DFT-r2SCAN gives an O atom (bonded to 2 In and 1 Ga; 2.03 Å from the defect) at interstitial H (charge -1; as a hydroxyl; nearest metals In at 2.6 Å, Ga at 2.6 Å, Ga at 3.1 Å, In at 3.3 Å and Ga at 3.4 Å) in amorphous InGaZnO4 of low density (5.53 g/cm³) (remark: such values missed their lab check; a learned potential made the glass; metals trap two of the electrons, and in HSE06 such forms are almost never as stable as charge +1) a NQCC C_Q for ¹⁷O of -3.23 MHz and a ηQ of 0.88.